Calculations on the Os(Hf) defect in monoclinic HfO₂ (charge -1, spin 1/2, about C1 symmetry, nucleus: O with 3 Hf at 2.13 to 2.24 Å and 1 Os at 2.21 Å, 2.21 Å from the atom with the most spin) with DD-PBE0 on HSE06 geometries yield a ¹⁷O isotropic hyperfine coupling constant of -5.22 MHz, a ¹⁷O dipolar hyperfine coupling T (A∥ = a_iso + 2T) of -2.19 MHz, an electric quadrupole interaction constant eQV_zz/h of O-17 of -2.41 MHz and a spin density integrated over the atom's Voronoi cell of 0.014 electrons.